Q: What does optB88-vdW give for Fe₄Co₂NiPd (Pmma, orthorhombic) (remark: doubtful: it includes the strain energy of another functional's geometry)?
A: The alloy formation enthalpy from the Pmma parent compounds Fe₂CoNi and Fe₂CoPd is 40.22 meV per atom.